{"formula": "NiPt2", "sg": "Cmmm", "xc": "SCAN+rVV10", "calculated bandgap [eV]": 0.0}
{"formula": "ordered Ge₅Sn₁.₅Si₀.₅C", "sg": "Cm", "xc": "r2SCAN", "calculated bandgap [eV]": 0.0}